DFT results

The reaction Si-Si + H2O → Si-OH + H-Si of one molecule with one Si-Si bond in hydrogenated amorphous silicon carbide (SiC:H) with 42% H (modelled as Si40C44H60) (at one 2.41 Å bond picked as typical, with the attacked Si bonded to 3 C and 1 Si, and the leaving Si to 3 C and 1 Si at angles of 100°, 104° and 118° to the bond) was studied in transition-state theory on r2SCAN+rVV10 (remark: not checked against measurements; the glass is a bond-switching model; may be several orders of magnitude too high; the highest of 2 saddles; no tunnelling or back reaction), where its log10 rate coefficient (s⁻¹, molecule already at the bond, 25 °C) equals -30.1 and its log10 of the reaction rate per bond in s⁻¹ at 25 °C, in equilibrium with the gas at 1 bar equals -37.4.
Within HSE06 hybrid DFT, a regular Si-O bond near the interface of HfO2/SiO2 on Si0.75Ge0.25(001) strained to Si (0.5 Å into the amorphous SiO2 from interface 1, the upper (001) face of Si0.75Ge0.25 against SiO2, total charge 0, reaction: Si-O + H2O → Si-OH + H-O) (remark: one path at one site in one model; may include a change elsewhere in the stack; not checked against measurements) is found to have an energy change from the isolated neutral site and gaseous H₂O to the initial state of -1.46 eV and a saddle-point energy relative to the neutral site and H₂O at infinite separation of 1.25 eV.
substitutional W on the Al site at the Σ5 (210)[001] symmetric tilt grain boundary in L1₂-ordered Al₃Sc (solute swapped for an Al atom 1.3 Å from the plane of the boundary, one per 1.12 nm² of boundary area) was studied in r2SCAN meta-GGA (remark: not checked against measurements), where its energy change on moving the solute from a substitutional site in bulk Al₃Sc to the segregation site equals 0.29 eV.
the gas-phase dissociative electron attachment e⁻ + Si(NH2)(OMe) → Si(NH2) + OCH3⁻ was studied in PBE0-D3(BJ)//ωB97X-D3(BJ) (remark: not checked against measurements), where its thermochemical threshold E_th(0 K) equals 2.98 eV.
The reaction O-H* + Si2Cl6 → O-Si(SiCl3)Cl2* + HCl (first ligand exchange; SiCl3 = trichlorosilyl) on amorphous SiO₂ with 4.1×10¹⁴ OH/cm² (surface cell area 1.45 nm²) was studied in transition-state theory on r2SCAN+rVV10 (remark: this method missed its lab check on barriers; one patch of a glass that a learned potential made), where its log10(k/s⁻¹) from the adsorbed state at 300 °C equals 4.1 and its log10(k/s⁻¹) from the adsorbed state at 400 °C equals 5.2.
Within RPBE//rev-vdW-DF2, the reaction Al(dmap)(CH3)2* → Al(dmap)(CH3)* + CH3* on Al-terminated θ-CuAl2(001) (dmap: 1-dimethylamino-2-propoxide) is found to have a transition-state energy relative to the adsorbed reactant of 0.46 eV and an E_a,app (from the gas-phase reactant) of 0.27 eV.
Within harmonic transition-state theory on r2SCAN+rVV10//rev-vdW-DF2, the reaction Sc(CH3NC(CH3)NCH2)(Me-amd)* → Sc(Me-amd)* + CH3NC(CH3)NCH2* on Sc/Si-terminated ScSi(010) (axes c < a < b) (Me-amd: N,N'-dimethylacetamidinate) (remark: the same calculation in rev-vdW-DF2 missed its lab check on barriers; the program warned about an electronic state) is found to have a log10 k_fwd (s⁻¹) at 200 °C of -9.6, a log10 k_fwd (s⁻¹) at 300 °C of -5.8, a log10 k_fwd (s⁻¹) at 400 °C of -3.0 and a 300 °C reverse rate constant per site at unit coverages, log10(k/s⁻¹) of 8.2.
Within r2SCAN meta-GGA, Al-terminated θ-CuAl2(110) under a thin melt-quenched Ru layer (layer of 30 atoms per nm², mean of 2 samples, cut with its top layer 1.35 Å above the next (Al) layer, termination variant 1, 163 Å² surface cell) (remark: a learned potential made the layer) is found to have a mean Al-Ru bond length between added atoms and substrate of 2.65 angstrom and a mean Cu-Ru bond length between added atoms and substrate of 2.89 angstrom.
t-phase HfO₂ (space group P42/nmc) with 9.38 cation% Y and 9.38 cation% P (fully relaxed, single Hf₂₆Y₃P₃O₆₄ SQS) was studied in HSE06 hybrid DFT (remark: the same calculation in r2SCAN+rVV10 missed its lab check; the tetragonal cell is distorted, and is tetragonal only on average; the cell is held, and may deform if free), where its average clamped static dielectric constant equals 31.1, its smallest principal static relative permittivity, strain-clamped equals 24.1, its intermediate principal static dielectric constant (strain-clamped) equals 28.8 and its largest eigenvalue of the static dielectric tensor at fixed strain equals 40.4.
Within optB88-vdW//rev-vdW-DF2, the reaction SiH* → H* + Si* on Si-terminated TiSi(210) (axes b < c < a) (remark: the same calculation in rev-vdW-DF2 missed its lab check) is found to have a transition-state energy relative to the adsorbed reactant of 0.36 eV.
Si vacancy in HfSi (space group Pnma) was studied in r2SCAN + defect scattering theory (remark: not checked against measurements; only the initial slope, as a whole at.% may add far less; spin-orbit coupling would change it), where its Δρ_0,avg/c in the dilute limit equals 99.3 μΩ cm per at.%, its dilute-limit defect resistivity per at.% for current along a equals 109 μΩ cm per at.%, its specific residual resistivity along the b axis (dilute limit) equals 101 μΩ cm per at.% and its c-axis residual resistivity per atomic percent in the dilute limit equals 87.5 μΩ cm per at.%.
The reaction MoO2Cl2 → MoO2Cl* + Cl* (dissociative adsorption) on bare anatase TiO2(101) (1.16 nm² cell) was studied in ωB97M-V//r2SCAN+rVV10 (remark: r2SCAN+rVV10 missed its lab check on barriers; a lower path may exist), where its activation energy from the adsorbed state equals 0.35 eV, its apparent activation energy (TS relative to the separated reactants) equals -1.17 eV, its reverse barrier equals 0.56 eV and its overall reaction barrier, maximum energy rise from any state to a subsequent state equals 0.35 eV.
a near-interface O vacancy with 2 incorporated H atoms in an amorphous Al₂O₃/bixbyite In₂O₃(001) stack (0.1 Å from interface 1 on the amorphous Al₂O₃ side) was studied in HSE06 hybrid DFT (remark: one site in one model), where its net spin moment, q = 0 equals 0.00 Bohr magnetons.
substitutional P on the Ta site 0.6 Å below the N-terminated ε-TaN(101̄1) surface (P displaced from the lattice site after relaxation) was studied in rev-vdW-DF2 (remark: this method missed its lab check on pure metals), where its substitution energy of P for Ta (P referenced to gas-phase PH₃ minus 3/2 H₂, Ta to solid Ta) equals 0.92 eV.
the aqueous conversion of [Ga(C4H5NO4)(H2O)3]⁺ (octahedral, singlet, ligand bound by 1 amine N and 2 carboxyl O) to [Ga(C4H6NO4)(OH)(H2O)3]⁺ (octahedral, singlet, ligand bound by 1 amine N and 1 carboxyl O, protonated at carboxyl O) (balanced by liquid water; ligand, in any protonation state: iminodiacetate) was studied in r2SCAN-D4/SMD//B3LYP-D4 with no outer waters (remark: not checked against measurements), where its ΔG⦵ at 25 °C equals 37.0 kJ mol⁻¹.
An O vacancy (charge +1; the missing O was bonded to 2 Ga and 1 Zn; nearest metals Ga at 1.8 Å, Zn at 2.1 Å, Ga at 2.7 Å, Zn at 3.1 Å and Zn at 3.6 Å) in underdense amorphous InGaZnO₄ of density 5.24 g/cm³ was studied in HSE06 on r2SCAN geometries (remark: not checked against measurements; a learned potential made the glass; this form is never the stable one in HSE06), where its rms EPR linewidth ΔB_rms (whole pattern, In, Ga and H hyperfine structure) equals 111.7 mT, its standard deviation of the full EPR spectrum due to In, Ga and H hyperfine splittings excluding the largest-contributing nucleus equals 7.9 mT and its spin-density participation ratio normalised to a cell of about 170 atoms equals 0.023.
the Σ73 (981)[-111] symmetric tilt grain boundary in fcc Cu was studied in DFT (PBEsol) (remark: the same calculation in r2SCAN missed its lab check; a lower structure may exist; may depend on the cell's size), where its specific grain boundary energy equals 0.630 J/m2.
Within LC-ωPBE-D3(BJ)/SMD//B3LYP-D4, the aqueous reaction HF + H16Ge10O2 (SMILES [OH][Ge]1([OH])[GeH]2[GeH2][GeH]3[GeH2][GeH]([GeH2]2)[GeH2][GeH]1[GeH2]3) → H17FGe10O2 (SMILES [OH][Ge]([OH])([F])[GeH]1[GeH2][GeH]2[GeH2][GeH2][GeH2][GeH]([GeH2]2)[GeH2]1) (1 M in pure H2O, no dissociation, no explicit solvent waters) (remark: checked against only a few measurements; the continuum hydrates HF too weakly) is found to have a ΔG of reaction (25 °C) of -5.5 kJ mol⁻¹.
The reaction [C4H9S]* + MoCl5 → Cl* + [C4H9S]MoCl4 at a full inhibitor layer of butanethiol (bound by BuSH + OH* → C4H9S* + H2O; 3.0 per nm²) on hydroxylated m-ZrO₂(1̄11), bridging OH coverage 4.5 nm⁻² (at a gas pressure of 10 Pa, in a 1.33 nm² simulation cell) was studied in transition-state theory on optB88-vdW//r2SCAN+rVV10 (remark: not checked against measurements; no saddle was found; the products lie above the transition state; with estimated vibrations), where its log10 of the reactive sticking probability at 400 °C equals 0.0.
Within HSE06 on r2SCAN geometries, a Zn atom (bonded to 4 O; 2.60 Å from the defect) at interstitial H (charge +1; as a hydroxyl; nearest metals Ga at 2.4 Å, In at 2.5 Å, Ga at 2.5 Å, Zn at 2.6 Å and Ga at 2.9 Å) in amorphous In-Ga-Zn oxide (In:Ga:Zn = 2:2:1) (remark: such values missed their lab check; a learned potential made the glass) is found to have a C_Q (e²qQ/h) of ⁶⁷Zn of 15.0 MHz.
Within r2SCAN meta-GGA, a single F atom inserted into amorphous TiSi (in one cell, at the highest saddle of the easiest endless path, with nearby atoms Si 1.93, Ti 2.13, Ti 2.37, Ti 2.54 Å away) (remark: a learned potential made the glass) is found to have a Bader charge Q_B of fluorine of -0.94 e, an approximate partial atomic volume of fluorine of 9.9 Å^3 and a largest displacement of any host atom (here Si) of 1.62 angstrom.
oxygen vacancy in amorphous indium–gallium–zinc oxide (In:Ga:Zn atomic ratio 2:1:2) (S5 (161-atom structural model)) was studied in HSE06 hybrid DFT (remark: a learned potential made the glass; not checked against measurements; corrected for the glass's own relaxation), where its long-range migration barrier from the lowest-energy site, charge state +2 equals 1.50 eV.
the gas-phase protolysis Ru(dmpd)2 + HCOOH → Ru(HCOO)(dmpd) + Hdmpd (Hdmpd: 2,4-dimethyl-1,3-pentadiene, dmpd: 2,4-dimethylpentadienyl) was studied in ωB97X-D3(BJ), where its molar reaction entropy Δ_rS at T = 298 K and p = 1 bar equals 69.9 J/(mol K) and its change in zero-point energy on reaction equals -6.4 kJ mol⁻¹.
The reaction Si-N + HF → Si-F + H-N of one molecule with one Si-N bond in hydrogenated amorphous silicon carbonitride (SiCN:H) with 39% H (modelled as Si36N22C28H54) (at one 1.72 Å bond picked as typical, with the attacked Si bonded to 3 N and 1 C, and the leaving N to 1 H and 2 Si at angles of 118° and 128° to the bond, at the transition state) was studied in r2SCAN+rVV10 (remark: the glass is a bond-switching model; other bonds change too; the highest of 3 saddles; a higher saddle may lie on the way), where its Bader charge on the attacked Si atom equals 3.04 e, its q_Bader(leaving N) equals -1.76 e, its Bader charge of the fluorine from the molecule equals -0.89 e and its transferred-H Bader charge equals 0.50 e.
the exchange reaction SiBr₄(g) + BH₃(g) → SiHBr₃(g) + BH₂Br(g) was studied in transition-state theory with Eckart tunneling on PBE0-D3(BJ)//ωB97X-D3(BJ) (remark: not checked against measurements), where its common logarithm of the high-pressure limiting rate coefficient in cm³ molecule⁻¹ s⁻¹ at 100 °C equals -18.4, its common logarithm of the high-pressure limiting rate coefficient in cm³ molecule⁻¹ s⁻¹ at 200 °C equals -17.2, its common logarithm of the high-pressure limiting rate coefficient in cm³ molecule⁻¹ s⁻¹ at 300 °C equals -16.4 and its common logarithm of the high-pressure limiting rate coefficient in cm³ molecule⁻¹ s⁻¹ at 400 °C equals -15.8.
Within ωB97M-V//r2SCAN+rVV10, Hf(NMe2)4 adsorbed on β-Si3N4(0001) with 6.0 OH and 6.0 NH per nm² (molecularly adsorbed at 0.67 per nm²) (remark: not checked against measurements; the surface is metastable, as it has a lower form; at best metastable, as a reacted form is lower in r2SCAN+rVV10) is found to have an adsorbate binding energy E_b (more negative = stronger binding) of -1.05 eV.
Within r2SCAN meta-GGA, defect complex of an oxygen vacancy and an added nitrogen atom near the a-Al₂O₃/a-InGaZn₄O₇ heterointerface (0.4 Å from interface 2 on the amorphous Al₂O₃ side) (remark: one site in one model; shallow levels aren't counted) is found to have an energetically favored charge state with the Fermi level at the top of the valence band of amorphous InGaZn₄O₇ of 1 e and a stable charge state with the Fermi level at the conduction band minimum of a-InGaZn₄O₇ of -1 e.
Within HSE06 on r2SCAN geometries, an O atom (bonded to 3 In; 3.55 Å from the defect) at an O vacancy holding one H (charge +1; as H on metal; the missing O was bonded to 3 In; nearest metals In at 1.8 Å, In at 2.1 Å, In at 3.5 Å, In at 3.6 Å and In at 3.6 Å) in a-InZnO (In:Zn = 2:1) (remark: such values missed their lab check; a learned potential made the glass; includes a lasting rearrangement of the glass; the sign means little, as η is near 1) is found to have a C_Q (e²qQ/h) of ¹⁷O of -4.97 MHz.
An O atom (bonded to 3 Ga; 2.63 Å from the defect) at interstitial H (charge -1; as a hydroxyl; nearest metals Zn at 2.4 Å, In at 2.7 Å, Ga at 2.7 Å, Zn at 2.7 Å and In at 2.8 Å) in amorphous In-Ga-Zn oxide (In:Ga:Zn = 1:3:2) was studied in HSE06 on r2SCAN geometries (remark: such values missed their lab check; a learned potential made the glass; metals trap two of the electrons, and in HSE06 such forms are almost never as stable as charge +1; includes a lasting rearrangement of the glass), where its C_Q (e²qQ/h) of ¹⁷O equals 5.74 MHz.
The reaction Ge2H6(g) → GeH3* + GeH3* (dissociative adsorption; the two halves go to facing atoms of two dimer rows) at whichever two nearby dimer atoms give the lowest path (bare Ge and bare Ge) on clean germanium (001) 2×1 surface under an equibiaxial in-plane strain of −1.5% (surface cell area 2.48 nm²) was studied in r2SCAN+rVV10, where its zero-point vibrational contribution to the activation energy out of the adsorbed precursor state equals 0.01 eV, its ΔE_ZPE of the TS with respect to the separated reactants equals 0.01 eV, its zero-point energy correction to the adsorption energy before reaction equals 0.00 eV and its zero-point energy correction to the reaction energy from the separated reactants to the product equals 0.03 eV.
cyclo[C(CHC)CHCHCHCH](ads) → CHCHCHCHCCHC(ads) on Rh(111) was studied in harmonic transition-state theory on rev-vdW-DF2 (remark: this method missed its lab check on barriers), where its log10 k_fwd (s⁻¹) at 200 °C equals 1.5, its log10 k_fwd (s⁻¹) at 300 °C equals 3.5, its log10 k_fwd (s⁻¹) at 400 °C equals 4.9 and its common logarithm of the rate constant of the back reaction in s⁻¹ at 300 °C equals 5.7.
Within HSE06-D3//r2SCAN+rVV10, RuCp2 adsorbed on bare InP(110) (molecularly adsorbed at 0.68 per nm²) (remark: the same calculation in r2SCAN+rVV10 missed its lab check) is found to have an adsorbate binding energy E_b (more negative = stronger binding) of -0.90 eV.